Calculated properties

According to r²SCAN, the NiCu₂₆Ge₃(001) surface (space group Pm) has a r2SCAN E_ads(H₂O, molecular) of -0.47 eV.

At the r2SCAN+rVV10 level, the ZnIn₂SiP₄(101) surface (space group I-42m) shows an E_surf of 1.0 J m⁻².

According to r2SCAN+rVV10, Bi₂MgO₆ (space group P-31m) has a volume per atom of 13 Å³/atom.

According to r2SCAN+rVV10, the (001) surface of Ac3IrC4 (space group C2/m) has an E_surf of 1.1 J m⁻².

At the r²SCAN level, the (10-11) surface of HfZrNi6 (space group P63/mmc) (no spin) shows an E_surf of 2.4 J m⁻².

According to r2SCAN+rVV10, CsLa₈Au₂Ge₂As₅Te₂ (space group P-3m1) has a net spin moment of 0.0 μB per atom.

According to r²SCAN, the HfNbSi₂SbSe(001) surface (space group P4/nmm) has a vacuum work function of 4.9 eV.

At the r2SCAN+rVV10 level, the SrTaN₂(001) surface (space group P2₁/m) shows an E_surf of 0.8 J m⁻².

According to r²SCAN, the Ag₃VTe₄(100) surface (space group P-43m) has an E_surf of 0.3 J m⁻².

According to r2SCAN+rVV10, Sr₂Bi₂Se₅ (space group P-3m1) has a volumetric mass density of 6.13 g/cc, a decomposition energy (negative if stable) of 35 meV atom⁻¹ and a cohesive energy of 3.76 eV atom⁻¹.

At the HSE06, as a correction to r2SCAN+rVV10 level, the Rb₄MgO₃(1-11) surface (space group P-1) (remark: about 0.7 eV more on a face of like energy) shows an IP (HSE06, most stable facet) of 1.42 eV and an electron affinity χ calculated with HSE06 of -2.16 eV.

According to r²SCAN, the FeNiGa₆(111) surface (space group Pmn2₁) has a r2SCAN E_ads(H₂, molecular) of -0.82 eV.

According to r²SCAN, Mg3V9O16 (space group P-4m2) has a G-modulus of 63 GPa and a Young's modulus of 171 GPa.

At the the study of a defect (r2SCAN, against HSE06's band edges, with one trapped carrier's self-interaction removed) level, In(Cd) in LiCd₂GaTe₄ (space group I-4) shows a defect formation energy at mid-gap under the most favorable growth conditions of 0.14 eV.

According to r²SCAN, the (10-10) surface of Ni6Si2B (space group P-62m) (no spin) has an E_surf of 2.3 J m⁻².

According to r²SCAN, Cu4Pd12S7 (space group I-43m) has a decomposition energy (negative if stable) of 7 meV atom⁻¹ and a DOS at the Fermi level of 0.29 per eV per atom.

At the r²SCAN level, the (110) surface of IrInSn (space group F-43m) (remark: on (110), nearest to Ir) shows a r2SCAN H₂(g) dissociative chemisorption barrier of 0.05 eV and a r²SCAN transition state energy for dissociative chemisorption of H₂ of 0.05 eV.

According to r2SCAN, of the electrons alone, at long wavelengths, BiAlO₃ (space group Pcca) has a birefringence of 0.101 and an optical index n of 2.091.

At the r²SCAN level, K₂MgSiTe₂S₂ (space group P-42₁m) shows a theoretical electronic band gap of 2.4 eV.

According to r²SCAN, FeV₃N₄ (space group P-6m2) has a G-modulus of 219 GPa and a Young's modulus of 525 GPa.

According to HSE, Sr₆ZrO₈ (space group Fm-3m) has a theoretical Eg (direct) of 5.32 eV and a theoretical band gap in the presence of spin-orbit coupling of 5.29 eV.

According to r²SCAN, the (0001) surface of Y5Sn3 (space group P63/mcm) (remark: on (0001), C next to Y, H to Sn and Y) has a r2SCAN CH₄* dissociation barrier of 1.09 eV, a r2SCAN CH₄(g) dissociative chemisorption barrier of 0.77 eV and a r²SCAN transition state energy for dissociative chemisorption of CH₄ of 0.77 eV.

At the GGA-PBEsol level, Y4AlTe3 (space group P2/c) shows a G-modulus of 32 GPa and a Young's modulus of 82 GPa.

At the r²SCAN level, Mn₄Rh₃Pd₂Hg₃ (space group Pmmm) shows a net spin moment of 0.0 μB per atom.